First-principles data

r2SCAN+rVV10 gives a Cl atom (bonded to 3 Ir of the surface) of the adsorbed product of the step TaCl5 → TaCl4* + Cl* on pristine iridium (111) substrate (areal coverage of 0.98 per square nanometer) (remark: the product may have lower forms) a d<sub>min</sub>(Cl_ads–Ir_surf) of 2.48 Å, a d<sub>max</sub>(Cl–Ir_surf) of 2.51 Å and a vertical distance above the highest heavy atom of the adsorbate-free surface of 1.9 Å.